formula & symmetry & system & functional & net spin moment of the cell [μB] & largest spin moment on one atom [μB] \\
\hline
Al$_4$P$_3$As & Pmm2 & neutral As vacancy, cell size N$_{atoms}$ = 32 & rVV10 & 0.951 & 0.043 \\